formula  space group  system  functional  remark  result
diamond cubic Si  Fd-3m  Au on Si's site next to interstitial Mn, charge +1, spin 3/2, about C3v symmetry, nucleus: Au with 4 Si at 2.34 to 2.50 Å and 1 Mn at 2.57 Å, part of the defect, 2.57 Å from the atom with the most spin  PBEsol on HSE06 geometries  may be spin-contaminated; sensitive to the k-mesh  site spin magnetisation (Voronoi-cell integration) -0.108 electrons
w-AlN  -  Hf–Y complex (Hf_Al–Y_Al), charge 0, spin 1/2, about C1 symmetry, nucleus: Hf with 4 N at 2.02 to 2.10 Å, part of the defect and with the most spin  DD-PBE0 on HSE06 geometries  -  site spin magnetisation (Voronoi-cell integration) 0.310 electrons
monoclinic HfO2  -  F–Sr complex (F_O–Sr_Hf), charge 0, spin 1/2, on the O site with 3 Hf at a mean 2.08 Å, about C1 symmetry, nucleus: Hf with 7 O at 2.04 to 2.23 Å, 3.08 Å from the atom with the most spin  PBEsol on HSE06 geometries  this charge is never the stable one  site spin magnetisation (Voronoi-cell integration) -0.003 electrons
4H-SiC  -  B–Be complex (B_Si–Be_Si), 4H polytype, charge 0, spin 1/2, on the hexagonal site of Si and the hexagonal site of Si, about C1 symmetry, nucleus: Si with 4 C at 1.86 to 1.90 Å, 1.86 Å from the atom with the most spin  PBEsol on HSE06 geometries  the cell is far too small for this state  site spin magnetisation (Voronoi-cell integration) 0.001 electrons
ordered Hf0.5Zr0.5O2  Pc  Al–C complex (Al_Hf–C_O), polar orthorhombic phase, Hf and Zr in alternate (001) planes, charge 0, spin 1/2, on the O site with 2 Hf and 1 Zr at a mean 2.11 Å, about C1 symmetry, nucleus: Hf with 7 O at 2.09 to 2.28 Å, 3.11 Å from the atom with the most spin  HSE  -  site spin magnetisation (Voronoi-cell integration) 0.007 electrons; net s-electron spin within the atom's projector augmented-wave sphere 0.001 electrons; local p-channel spin population (PAW-sphere projection) 0.001 electrons; integrated d spin density inside the atomic PAW sphere 0.007 electrons
monoclinic ZrO2  P21/c  Cl on O's site next to Sc on Zr's site, charge -1, spin 1/2, on the O site with 3 Zr at a mean 2.09 Å, about C1 symmetry, nucleus: Zr with 6 O at 2.11 to 2.28 Å and 1 Cl at 2.44 Å, with the most spin  r2SCAN on HSE06 geometries  -  site spin magnetisation (Voronoi-cell integration) 0.335 electrons
cubic Y2O3  Ia-3  Si on Y's site next to Zr on Y's site, charge +1, spin 1/2, on the Y site with 6 O at a mean 2.28 Å and the Y site with 6 O at a mean 2.28 Å, about C1 symmetry, nucleus: Si with 4 O at 1.66 to 1.69 Å, part of the defect, 3.84 Å from the atom with the most spin  HSE  this charge is never the stable one  site spin magnetisation (Voronoi-cell integration) 0.005 electrons; net s-electron spin within the atom's projector augmented-wave sphere 0.002 electrons; local p-channel spin population (PAW-sphere projection) 0.002 electrons
rutile SnO2  P42/mnm  Y on Sn's site, charge +1, spin 1, about C2v symmetry, nucleus: O with 2 Sn at 2.04 Å and 1 Y at 2.18 Å, 3.01 Å from the atom with the most spin, mean of 2 alike  r2SCAN on HSE06 geometries  -  site spin magnetisation (Voronoi-cell integration) 0.045 electrons
hexagonal La2O3  P-3m1  substitutional Ni on the La site, charge +1, spin 2, about Cs symmetry, nucleus: Ni with 4 O at 1.86 to 1.93 Å, part of the defect and with the most spin  PBEsol on HSE06 geometries  a lower, rearranged state exists  site spin magnetisation (Voronoi-cell integration) 1.871 electrons